DFT results

We ran r2SCAN meta-GGA on ZnO with 8.33% cation-site Cd doping in the layered-hexagonal (h-BN-type) phase, layers held planar (Zn44Cd4O48 SQS supercell, one configuration, coherent with wurtzite (0001) at 0% biaxial strain) (remark: not checked against measurements) and found that its energy above the wurtzite film is 243.0 meV per formula unit. When a cobalt-for-zinc substitution (CoZn) in O1 Zn1 (M_tot = 4 μ_B at q = +1, M_tot = 3 μ_B at q = 0) is calculated with HISS (remark: such values missed their lab check), the vertical optical emission energy, conduction band to defect, charge +1 before capture is 1.22 eV, the vertical optical ionization energy, electron to the conduction band, initial charge state 0 is 3.23 eV, the vertical emission energy for radiative capture of a hole by the defect in charge state 0 is 0.23 eV and the vertical optical transition energy for hole ionization at q = +1 is 2.24 eV. We ran ωB97M-V//ωB97X-D3(BJ) on the gas-phase protolysis SiHCl3 + PH3 → PH2SiHCl2 + HCl and found that its Eckart tunneling coefficient of the highest-lying transition state at 100 °C is 1.9, its Eckart tunneling coefficient of the highest-lying transition state at 200 °C is 1.5, its Eckart tunneling coefficient of the highest-lying transition state at 300 °C is 1.3 and its Eckart tunneling coefficient of the highest-lying transition state at 400 °C is 1.2. When an In atom (bonded to 5 O; to 6 O without the defect; 2.30 Å from the defect) at an O vacancy with one H 2.7 Å away (charge -1; as H on metal; the missing O was bonded to 1 In and 2 Ga; the metals nearest to the vacant site are Ga at 0.8 Å, In at 2.3 Å, Ga at 2.8 Å, Ga at 3.2 Å and Ga at 3.5 Å) in a-InGaO (In:Ga = 1:2) is calculated with LAK on r²SCAN geometries (remark: such values missed their lab check, which had only other elements; a learned potential made the glass; metals trap two of the electrons, and in HSE06 such forms are almost never as stable as charge +1; the sign means little, as η is near 1), the ¹¹⁵In NQCC (C_Q) is 160 MHz.